First-principles data

compound & space group & method & mean atomic volume [A^3/atom] \\
\hline
YAu2Al3 & P6/mmm & r²SCAN & 18.6 \\
CePd2Zn3 & P6/mmm & r²SCAN & 17.7 \\
MoO3·H2O & P-1 & r2SCAN+rVV10 & 10.8 \\
Ca3AgIn12 & P4/mmm & r²SCAN & 25.1 \\
Na3U3TaN8 & R-3m & r²SCAN & 15.1 \\
TiRhP & P-62m & r²SCAN & 13.7 \\
Na2Ga2O3 & C2/m & r²SCAN & 13.1 \\
Zr2VMn3 & P63/mmc & r²SCAN & 16.6 \\
TlSr2MnCl8 & P2/m & r2SCAN+U+rVV10 & 29.7 \\
CrRu2Zn & P4/mmm & r²SCAN & 13.1 \\
NbCrIr2 & P4/mmm & r²SCAN & 14.9 \\
RbK3Cu2As2 & Pm & r2SCAN+rVV10 & 27.9 \\